Computed values

compound	symmetry	functional	result
Y2NiB10	Pbam, #55	DFT-r2SCAN	occupation n_4d per Y atom 1.7; normalized first moment of the occupied Y 4d projected density of states about EF -4.22 eV; occupation n_3d per Ni atom 8.6; normalized first moment of the occupied Ni 3d projected density of states about EF -3.12 eV; occupation n_2p per B atom 2.5; normalized first moment of the occupied B 2p projected density of states about EF -5.26 eV
Cu7O4(TeO4)2(SO4)2	P-1, #2	DFT-r2SCAN	occupation n_3d per Cu atom 9.0; normalized first moment of the occupied Cu 3d projected density of states about EF -3.11 eV; occupation n_5s per Te atom 1.4; normalized first moment of the occupied Te 5s projected density of states about EF -9.08 eV; occupation n_5p per Te atom 1.8; normalized first moment of the occupied Te 5p projected density of states about EF -4.93 eV
FeNiAu	Imm2, #44	DFT-r2SCAN	occupation n_3d per Fe atom 6.6; normalized first moment of the occupied Fe 3d projected density of states about EF -3.65 eV; occupation n_3d per Ni atom 8.9; normalized first moment of the occupied Ni 3d projected density of states about EF -2.03 eV; occupation n_5d per Au atom 9.7; normalized first moment of the occupied Au 5d projected density of states about EF -5.23 eV
Ag2Zn2Al3	P21/c, #14	DFT-r2SCAN	occupation n_4d per Ag atom 9.8; normalized first moment of the occupied Ag 4d projected density of states about EF -5.62 eV; occupation n_3d per Zn atom 10; normalized first moment of the occupied Zn 3d projected density of states about EF -8.06 eV; occupation n_3p per Al atom 2.6; normalized first moment of the occupied Al 3p projected density of states about EF -4.05 eV
TiVMoAl	F-43m	DFT-r2SCAN	occupation n_3d per Ti atom 2.9; normalized first moment of the occupied Ti 3d projected density of states about EF -1.94 eV; occupation n_3d per V atom 3.9; normalized first moment of the occupied V 3d projected density of states about EF -1.78 eV; occupation n_4d per Mo atom 5.4; normalized first moment of the occupied Mo 4d projected density of states about EF -2.28 eV
Mg2ZrPt9	P4/mmm, #123	DFT-r2SCAN	occupation n_4d per Zr atom 3.0; normalized first moment of the occupied Zr 4d projected density of states about EF -3.66 eV; occupation n_5d per Pt atom 9.0; normalized first moment of the occupied Pt 5d projected density of states about EF -3.37 eV
TiIrGa	P-62m, #189	DFT-r2SCAN	occupation n_3d per Ti atom 2.8; normalized first moment of the occupied Ti 3d projected density of states about EF -2.34 eV; occupation n_5d per Ir atom 7.9; normalized first moment of the occupied Ir 5d projected density of states about EF -3.43 eV; occupation n_4s per Ga atom 1.1; normalized first moment of the occupied Ga 4s projected density of states about EF -7.45 eV
CrNi12Ga3	P4/mmm	DFT-r2SCAN	occupation n_3d per Cr atom 5.1; normalized first moment of the occupied Cr 3d projected density of states about EF -2.61 eV; occupation n_3d per Ni atom 8.8; normalized first moment of the occupied Ni 3d projected density of states about EF -2.06 eV; occupation n_4s per Ga atom 1.3; normalized first moment of the occupied Ga 4s projected density of states about EF -7.52 eV
LaAu5Ge2	Immm	DFT-r2SCAN	occupation n_4s per Ge atom 1.6; normalized first moment of the occupied Ge 4s projected density of states about EF -9.14 eV; occupation n_4p per Ge atom 3.1; normalized first moment of the occupied Ge 4p projected density of states about EF -3.81 eV
Mg2InSbN4	Pmn21, #31	DFT-r2SCAN	occupation n_5p per Sb atom 1.4; occupied Sb 5p band center relative to the valence band maximum -3.53 eV; occupation n_2p per N atom 4.5; occupied N 2p band center relative to the valence band maximum -1.86 eV
BiAuO2	P21/m	DFT-r2SCAN	occupation n_6s per Bi atom 1.8; occupied Bi 6s band center relative to the valence band maximum -9.08 eV; occupation n_6p per Bi atom 1.4; occupied Bi 6p band center relative to the valence band maximum -4.25 eV; occupation n_5d per Au atom 9.5; occupied Au 5d band center relative to the valence band maximum -2.78 eV
Ti5P3	P63/mcm, #193	DFT-r2SCAN	occupation n_3d per Ti atom 3.1; normalized first moment of the occupied Ti 3d projected density of states about EF -2.11 eV; occupation n_3p per P atom 3.8; normalized first moment of the occupied P 3p projected density of states about EF -4.57 eV
La2PdGa8	P4/mmm, #123	DFT-r2SCAN	occupation n_4s per Ga atom 1.2; normalized first moment of the occupied Ga 4s projected density of states about EF -5.97 eV; occupation n_4p per Ga atom 1.8; normalized first moment of the occupied Ga 4p projected density of states about EF -3.13 eV
NiPtSnO6	P42nm, #102	r²SCAN+U	occupation n_3d per Ni atom 8.1; normalized first moment of the occupied Ni 3d projected density of states about EF -2.86 eV; occupation n_5d per Pt atom 7.2; normalized first moment of the occupied Pt 5d projected density of states about EF -4.94 eV; occupation n_5s per Sn atom 0.6; normalized first moment of the occupied Sn 5s projected density of states about EF -6.83 eV
Mn2O3F	Imma, #74	r²SCAN+U	occupation n_3d per Mn atom 4.8; occupied Mn 3d band center relative to the valence band maximum -3.97 eV; occupation n_2p per O atom 5.0; occupied O 2p band center relative to the valence band maximum -3.17 eV; occupation n_2p per F atom 5.6; occupied F 2p band center relative to the valence band maximum -5.16 eV
titanium(IV) selenide	R-3m, #166	r²SCAN+rVV10	occupation n_3d per Ti atom 2.7; normalized first moment of the occupied Ti 3d projected density of states about EF -3.03 eV; occupation n_4p per Se atom 4.5; normalized first moment of the occupied Se 4p projected density of states about EF -3.00 eV
Rb8Au2HgO	P-1, #2	DFT-r2SCAN	occupation n_2p per O atom 5.3; normalized first moment of the occupied O 2p projected density of states about EF -1.69 eV
Ca3Cu7Si4	C2/m, #12	DFT-r2SCAN	occupation n_3d per Cu atom 9.7; normalized first moment of the occupied Cu 3d projected density of states about EF -3.54 eV; occupation n_3p per Si atom 3.7; normalized first moment of the occupied Si 3p projected density of states about EF -3.16 eV
SrIr12B6	R-3m, #166	DFT-r2SCAN	occupation n_5d per Ir atom 7.8; normalized first moment of the occupied Ir 5d projected density of states about EF -3.85 eV; occupation n_2p per B atom 2.6; normalized first moment of the occupied B 2p projected density of states about EF -5.42 eV
Rh4Sn3Sb	Pm, #6	DFT-r2SCAN	occupation n_5s per Sb atom 1.5; normalized first moment of the occupied Sb 5s projected density of states about EF -10.04 eV; occupation n_5p per Sb atom 3.1; normalized first moment of the occupied Sb 5p projected density of states about EF -3.94 eV
Sr8MgPt2	C2/m, #12	DFT-r2SCAN	occupation n_5d per Pt atom 9.6; normalized first moment of the occupied Pt 5d projected density of states about EF -2.89 eV
La8CoRh2Pt	P2/m	DFT-r2SCAN	occupation n_5d per La atom 2.1; normalized first moment of the occupied La 5d projected density of states about EF -1.72 eV; occupation n_4f per La atom 0.2; normalized first moment of the occupied La 4f projected density of states about EF -1.97 eV; occupation n_3d per Co atom 7.9; normalized first moment of the occupied Co 3d projected density of states about EF -1.77 eV
Mg2HfZn9	R-3m, #166	DFT-r2SCAN	occupation n_5d per Hf atom 3.8; normalized first moment of the occupied Hf 5d projected density of states about EF -2.17 eV; occupation n_3d per Zn atom 10; normalized first moment of the occupied Zn 3d projected density of states about EF -8.03 eV
K2MnV4O12	P21/c, #14	r²SCAN+U	occupation n_2p per O atom 4.8; occupied O 2p band center relative to the valence band maximum -3.61 eV
magnesium thioaluminate	R-3m, #166	r²SCAN+rVV10	occupation n_3p per Al atom 1.6; occupation n_3p per S atom 4.9; occupied S 3p band center relative to the valence band maximum -2.88 eV
Ho2Ni2Pb	Cmmm, #65	DFT-r2SCAN	occupation n_6p per Pb atom 2.9; normalized first moment of the occupied Pb 6p projected density of states about EF -2.52 eV
Au2GeTe2	P21/c, #14	r²SCAN+rVV10	occupation n_5d per Au atom 9.6; occupied Au 5d band center relative to the valence band maximum -4.45 eV; occupation n_4s per Ge atom 1.8; occupied Ge 4s band center relative to the valence band maximum -7.70 eV; occupation n_4p per Ge atom 2.4; occupied Ge 4p band center relative to the valence band maximum -3.67 eV
Hf3Co6Ga2	Im-3m	DFT-r2SCAN	occupation n_5d per Hf atom 3.1; normalized first moment of the occupied Hf 5d projected density of states about EF -2.49 eV; occupation n_3d per Co atom 7.8; normalized first moment of the occupied Co 3d projected density of states about EF -2.40 eV; occupation n_4s per Ga atom 1.2; normalized first moment of the occupied Ga 4s projected density of states about EF -7.67 eV
Ni9GaSn2	P4/mmm	DFT-r2SCAN	occupation n_3d per Ni atom 8.9; normalized first moment of the occupied Ni 3d projected density of states about EF -1.83 eV; occupation n_4s per Ga atom 1.3; normalized first moment of the occupied Ga 4s projected density of states about EF -7.34 eV; occupation n_4p per Ga atom 2.5; normalized first moment of the occupied Ga 4p projected density of states about EF -4.29 eV
RbBaPaO4	I4mm, #107	DFT-r2SCAN	occupation n_4p per Rb atom 5.9; occupied Rb 4p band center relative to the valence band maximum -9.66 eV; occupation n_5p per Ba atom 5.9; occupied Ba 5p band center relative to the valence band maximum -11.43 eV; occupation n_6d per Pa atom 1.7; occupied Pa 6d band center relative to the valence band maximum -2.83 eV
Ca2Mg3Pt2Ga	Cm, #8	DFT-r2SCAN	occupation n_5d per Pt atom 9.4; normalized first moment of the occupied Pt 5d projected density of states about EF -3.36 eV; occupation n_4s per Ga atom 1.6; normalized first moment of the occupied Ga 4s projected density of states about EF -6.24 eV; occupation n_4p per Ga atom 2.9; normalized first moment of the occupied Ga 4p projected density of states about EF -2.59 eV
SrPt2SnBi	P21/m, #11	r²SCAN+rVV10	occupation n_5d per Pt atom 9.2; normalized first moment of the occupied Pt 5d projected density of states about EF -3.32 eV; occupation n_5s per Sn atom 1.5; normalized first moment of the occupied Sn 5s projected density of states about EF -7.93 eV; occupation n_5p per Sn atom 2.9; normalized first moment of the occupied Sn 5p projected density of states about EF -3.48 eV